LiBaSb in P6_3/mmc, neutral vacant Sb site, 24-atom host supercell, chemical potentials taken from the elemental phases by MACE-MPA-0 (machine-learned potential) → formation energy 3.51 eV
Zr3NO in R-3, neutral native Zr interstitial, 30-atom host supercell, chemical potentials taken from the elemental phases by vdW-DF3-opt1 (remark: doubtful: it includes the strain energy of another functional's geometry) → formation energy 4.58 eV
Si2GeSn in I2_12_12_1, neutral vacant Sn site, 32-atom host supercell, chemical potentials taken from the elemental phases by optB88-vdW (remark: doubtful: it includes the strain energy of another functional's geometry) → formation energy 2.29 eV
Rh8Pd in I4/mmm, neutral B interstitial, Rh-rich limit, 27-atom supercell by PET-MAD-S 1.6 (machine-learned potential) → formation energy -0.21 eV
Ag5In3 in P3m1, neutral vacant Ag site (site 4 of 5), Ag-rich limit, 32-atom supercell by WC (remark: doubtful: it includes the strain energy of another functional's geometry) → formation energy 0.81 eV
GaAl3N2As2 in P3m1, neutral As-on-Ga antisite, 32-atom host supercell, chemical potentials taken from the elemental phases by PBEsol → formation energy 2.16 eV
ZrPtSe2Te2 in P-3m1, neutral vacant Se site, 24-atom host supercell, chemical potentials taken from the elemental phases by r2SCAN+SOC (remark: doubtful: it includes the strain energy of another functional's geometry) → formation energy 3.69 eV
Hf2RhAl3 in R-3m, neutral vacant Al site, 24-atom host supercell, chemical potentials taken from the elemental phases by LDA (remark: doubtful: it includes the strain energy of another functional's geometry) → formation energy 2.93 eV